Simulation summary

V2Mo (110) (space group I4/mmm, No. 139), film thickness 6.4 Å by LDA => density of states within about 0.2 eV of the Fermi level 1.353 states/eV per atom
RuNi4Al5 (space group P4/m), (110) surface, 13.6 Å film by PBEsol => mean distance to the nearest neighbour 2.444 Å, distance between the film's outermost nuclei 12.46 Å, shortest distance between two atoms 2.350 Å
BaPtGa3 (space group I4mm, No. 107) by HSE06 (remark: doubtful: it includes the strain energy of another functional's geometry) => formation energy -0.71 eV/atom
Ru2Rh3Pt4 (space group C2/m), (100) surface, 5.5 Å film by r²SCAN+SOC (remark: doubtful: it includes the strain energy of another functional's geometry) => surface energy 2.85 J/m2
Nb5MoC6 (space group P-62m, No. 189) by r2SCAN => density 7.695 g/cm³, mean distance to the nearest neighbour 2.243 Å, lattice constant a 5.251 Å, lattice constant c 5.715 Å, mean distance from Mo to its 6 nearest neighbours 2.225 Å, mean distance from Nb to its 6 nearest neighbours 2.267 Å
AsP (space group R-3m, No. 166) by r²SCAN+D3(BJ) => lattice constant a 3.529 Å, lattice constant c 22.36 Å
V9W (space group P21/m, No. 11) by MACE-MPA-0 (machine-learned potential) => bulk modulus 197 GPa
TaW6 (space group I4/mmm, No. 139) by PBEsol => formation energy -0.06 eV/atom